Calculated properties

(2×1) Si(100) with H on every dimer atom, one each, etch step (*Ge)(*Si)(*SiH)SiH + HCl(g) → (*Ge)(*SiH)SiHCl + *SiH (HCl breaking the Si-Si back bond; Ge in place of one of the site's Si neighbours), surface unit cell of 1.18 nm² by transition-state theory on r2SCAN+rVV10 (remark: this method missed its lab check on barriers; a higher saddle may lie on the way; other bonds change too) => common logarithm of the reaction frequency per free site in s⁻¹ at 25 °C, gas supplied at 1 Torr -19.3, common logarithm of the reaction frequency per free site in s⁻¹ at 250 °C, gas supplied at 1 Torr -9.6, common logarithm of the reaction frequency per free site in s⁻¹ at 600 °C, gas supplied at 1 Torr -4.3, base-10 logarithm of the forward rate constant in s⁻¹ at 25 °C, with the adsorbed state as the initial state -12.6, base-10 logarithm of the forward rate constant in s⁻¹ at 250 °C, with the adsorbed state as the initial state -2.0